DFT results

When MnSi (P213) is measured, the density is 5.9 g/cm³ (288 K).
Task: estimate the r2SCAN meta-GGA result for manganese silicide (space group P4/mmm, tetragonal).
Answer: density 6.20 g/cm³, cohesive energy 4.11 eV/atom and states at Fermi level 0.511 per eV per atom

Task: estimate the r2SCAN meta-GGA result for edgarbaileyite (Hg₆O₇Si₂).
Answer: formation energy -1.4 eV per atom